According to HSE06, Al2LuO6Y (P4/mmm, #123) (on the lattice of LaLuAl2O6) has a theoretical min. direct gap of 4.707 eV.